## RhIrMnV (Pmmm, #47), +3% biaxial strain in the (001) plane
v2-sregTM results
remark: doubtful
computed band-gap energy: 0.00 eV

## PtSrF$_{6}$ (Fm$\bar{3}$m, #225), +4.5% biaxial strain in the (001) plane, other dimensions held
DSH results
computed band-gap energy: 9.27 eV

## W$_{3}$CrTa$_{4}$N$_{4}$ (I4mm, #107)
HSE06 results
computed band-gap energy: 0.00 eV

## Li4Sr4As3P (Pm), at 2 GPa
HSE03 results
computed band-gap energy: 1.50 eV

## La$_{2}$CaGeO$_{6}$ (R$\bar{3}$, #148)
LDA results
computed band-gap energy: 4.17 eV

## RuMo (R$\bar{3}$m, #166), on the lattice of MoAg
WC results
computed band-gap energy: 0.00 eV
measured: unstrained Mo0.5Ru0.5 (alloy): band gap 0 eV (a metal, no gap)

## 1T-PtSe$_{2}$, +1.8% shear strain between [1-100] and [11-20]
rev-vdW-DF2 results
computed band-gap energy: 0.00 eV
measured: PtSe2 (1T, P-3m1): band gap 0.62 eV (film, bilayer, scanning tunneling spectroscopy)

## rock-salt NbN, on the lattice of HfN
PBEsol results
computed band-gap energy: 0.00 eV
measured: unstrained NbN (δ, cubic, Fm-3m): band gap 0 eV (a metal, no gap)

## γ-FeSi$_{2}$
r2SCAN+rVV10 results
computed band-gap energy: 0.00 eV
measured: FeSi2 (β, Cmce): band gap 0.86 eV (quasidirect)

## BNH$_{5}$F (Cmc2$_{1}$, #36)
LDA results
computed band-gap energy: 5.59 eV

## BiSr$_{2}$SbO$_{6}$ (R$\bar{3}$, #148), at 12 GPa
PBEsol+D3 results
computed band-gap energy: 2.46 eV

## Mg$_{6}$Cd$_{2}$S$_{5}$Te$_{3}$ (P3m1, #156), +1% biaxial strain in the (0001) plane
r2SCAN+rVV10 results
computed band-gap energy: 1.01 eV

## Mn$_{3}$Cr$_{2}$V (P4/mmm, #123), +3.38% shear strain between [001] and [110]
SCAN results
computed band-gap energy: 0.00 eV

## Zr$_{3}$HfSe$_{12}$ (Cm, #8), -3% uniaxial strain along [010]
r2SCANh results
computed band-gap energy: 0.91 eV

## IrPtCu3Al5 (P4mm)
BEEF-vdW results
computed band-gap energy: 0.00 eV

## PtSi$_{2}$ (Pnnm, #58), on the lattice of PtGe2
HSE06 results
computed band-gap energy: 0.00 eV

## C2H6Zn (P21/c)
r2SCAN+D3(BJ) results
computed band-gap energy: 4.75 eV

## NbHf$_{2}$Sb (P4/mmm, #123)
PBEsol results
computed band-gap energy: 0.00 eV

## InWOBr$_{4}$ (C2/m, #12), -4.5% biaxial strain in the (100) plane
optB88-vdW results
computed band-gap energy: 0.00 eV

## BeHgZn2Te4 (No. 160)
CAM-B3LYP results
computed band-gap energy: 4.34 eV

## AlAgS$_{2}$ (P3m1, #156), +1% uniaxial strain along [11-20], other dimensions held
B3PW91 results
computed band-gap energy: 3.10 eV
measured: unstrained AlAgS2 (chalcopyrite, I-42d): band gap 3.13 eV

## Bi$_{2}$PrZn$_{3}$ (P$\bar{3}$m1, #164)
PBEsol+SOC results
computed band-gap energy: 0.00 eV

## AcCd2BiO6 (R3), R3 order with 71% unlike pairs
mTASK results
computed band-gap energy: 2.11 eV

## C$_{4}$H$_{5}$N$_{3}$Se (P$\bar{1}$, #2), at 4.5 GPa
r2SCAN+D3(BJ) results
computed band-gap energy: 3.08 eV